First-principles data

At the ωB97M-V/SMD//B3LYP-D4 with no outer waters and a literature proton hydration energy level, the proton-assisted ligand exchange of aqueous [TaO(OH)₃(H₂O)₂] with Cl⁻ ([TaO(OH)₃(H₂O)₂] + Cl⁻ + H⁺ ⇌ [TaCl(OH)₄(H₂O)] + H₂O) (remark: not checked against measurements, and ωB97M-V/SMD's mean absolute error on binding constants is 8.1 log units) shows a logarithmic equilibrium constant log K at 25 °C of 7.3 and a ΔG°_rxn(25 °C) of -41.7 kJ mol⁻¹.
According to r2SCAN-D4/SMD//B3LYP-D4 with 12 explicit outer waters, the aqueous conversion of [TaO(OH)₃(H₂O)₂] and C₄H₇NO₄ into [Ta(C₄H₅NO₄)(OH)₃] with elimination of 3 H₂O (ligand, in any protonation state: iminodiacetate) (remark: not checked against measurements, and ωB97M-V/SMD's mean absolute error on binding constants is 1.8 log units) has a logarithmic equilibrium constant log K at 25 °C of 4.3.
According to r2SCAN-D4/SMD//B3LYP-D4 with no outer waters and a literature proton hydration energy, the aqueous equilibrium [NbO(OH)3(H2O)2] + HSO4⁻ + H⁺ ⇌ [Nb(SO4)(OH)3(H2O)2] + H2O (ligand, in any protonation state: sulfate) (remark: not checked against measurements, and ωB97M-V/SMD's mean absolute error on binding constants is 8.1 log units) has a logarithmic equilibrium constant log K at 25 °C of 3.9.
At the r2SCAN-D4/SMD//B3LYP-D4 with 12 explicit outer waters level, the aqueous equilibrium [SiF(OH)3] + HF ⇌ [SiF2(OH)2(H2O)] (remark: not checked against measurements, and ωB97M-V/SMD's mean absolute error on binding constants is 1.8 log units) shows a logarithmic equilibrium constant log K at 25 °C of -0.9.
According to ωB97M-V/SMD//B3LYP-D4 with no outer waters and a literature proton hydration energy, the aqueous equilibrium [GeCl(OH)3] + Cl⁻ + H⁺ ⇌ [GeCl2(OH)2(H2O)] (remark: not checked against measurements, and ωB97M-V/SMD's mean absolute error on binding constants is 8.1 log units) has a logarithmic equilibrium constant log K at 25 °C of -1.3 and a ΔG°_rxn(25 °C) of 7.4 kJ mol⁻¹.
At the r2SCAN-D4/SMD//B3LYP-D4 with 12 explicit outer waters level, the aqueous equilibrium [B(OH)4]⁻ + C4H6O6 ⇌ [B(C4H4O6)(OH)2]⁻ + 2 H2O (ligand, in any protonation state: L-tartrate) (remark: not checked against measurements, and ωB97M-V/SMD's mean absolute error on binding constants is 1.8 log units) shows a logarithmic equilibrium constant log K at 25 °C of 6.3.
At the LC-ωPBE-D3(BJ)/SMD//B3LYP-D4 with no outer waters level, ligand exchange between [TeO(HO₂)₂(OH)₃]⁻ and H₂O₂ yielding [TeO(HO₂)₃(OH)₂]⁻ and H₂O in aqueous solution (ligand, in any protonation state: peroxide) (remark: not checked against measurements, and ωB97M-V/SMD's mean absolute error on binding constants is 8.1 log units) shows a logarithmic equilibrium constant log K at 25 °C of -4.1.
At the DLPNO-CCSD(T)/CBS//B3LYP-D4 plus ωB97M-V/SMD solvation with no outer waters level, the formation of [Zr(O₂)₂(H₂O)₄] from [Zr(O₂)(OH)₂(H₂O)₂] and H₂O₂ in aqueous solution (ligand, in any protonation state: peroxide) (remark: not checked against measurements, and ωB97M-V/SMD's mean absolute error on binding constants is 8.1 log units) shows a logarithmic equilibrium constant log K at 25 °C of 3.5.
At the r2SCAN-D4/SMD//B3LYP-D4 with 12 explicit outer waters level, the proton-assisted ligand exchange of aqueous [WO₂Cl(OH)(H₂O)₂] with Cl⁻ ([WO₂Cl(OH)(H₂O)₂] + Cl⁻ + H⁺ ⇌ [WO₂Cl₂(H₂O)₂] + H₂O) (remark: not checked against measurements, and ωB97M-V/SMD's mean absolute error on binding constants is 1.8 log units) shows a logarithmic equilibrium constant log K at 25 °C of -9.9.
According to ωB97M-V/C-PCM//B3LYP-D4 with no outer waters and a literature proton hydration energy, the H⁺-consuming reaction of aqueous [GeCl₂(OH)₃]⁻ with Cl⁻ yielding [GeCl₃(OH)₂]⁻ + H₂O (remark: not checked against measurements, and ωB97M-V/SMD's mean absolute error on binding constants is 8.1 log units) has a logarithmic equilibrium constant log K at 25 °C of -2.3.
According to ωB97M-V/C-PCM//B3LYP-D4 with no outer waters and a literature proton hydration energy, the formation of [Hf(CO₃)(OH)₂(H₂O)₃] from [Hf(OH)₄(H₂O)₂], HCO₃⁻ and H⁺ in aqueous solution with release of H₂O (ligand, in any protonation state: carbonate) (remark: not checked against measurements, and ωB97M-V/SMD's mean absolute error on binding constants is 8.1 log units) has a logarithmic equilibrium constant log K at 25 °C of 10.4.
At the PBE0-D3(BJ)/SMD//B3LYP-D4 with no outer waters level, the aqueous equilibrium [WOF3(H2O)2] + HF ⇌ [WF4(OH)(H2O)] + H2O (remark: not checked against measurements, and ωB97M-V/SMD's mean absolute error on binding constants is 8.1 log units) shows a logarithmic equilibrium constant log K at 25 °C of -2.2.